First-principles data

HSE run on Ca2Ir3As4 in P4mm (remark: doubtful) finished: density of states within about 0.2 eV of the Fermi energy = 0.261 states/eV per atom
PBEsol+SOC run on Sc3Mn2Pd in P4/mmm finished: density of states within about 0.2 eV of the Fermi energy = 0.987 states/eV per atom, largest local spin magnetic moment μ_spin = 1.999 μ_B, maximum absolute local orbital moment = 0.013 μ_B